Computed values

Within r2SCAN, Zr7O11N2 (P1, triclinic) is found to have an average volume per atom of 11.8 Å3/atom.
Sc2Pt3Al5 (Cmc21, orthorhombic) was studied in anisotropic Eliashberg theory in r2SCAN, where its anisotropic Eliashberg T_c (r2SCAN) equals 0.4 K.